Computed values

- surface dissociation step CH₃CHCH₂* + * → CH₃CHCH* + H* on Al/Ru-terminated RuAl(110): r2SCAN+rVV10//rev-vdW-DF2 (remark: the same calculation in rev-vdW-DF2 missed its lab check; the slab's lower magnetic state isn't used) activation barrier from the adsorbed reactant 0.25 eV, energy of the transition state relative to the gas-phase reactant -1.30 eV